We ran r²SCAN on a vacancy of O in monoclinic ZrO2 in P21/c (charge +2, on the O site with 3 Zr at 2.05 to 2.16 Å, atom: Zr with 6 O at 2.04 to 2.22 Å, 2.3 Å from the defect) and found that its ground-state q_Bader(Zr) is 2.61 e and its Zr Bader charge variation ΔQ with respect to the perfect lattice is -0.05 e.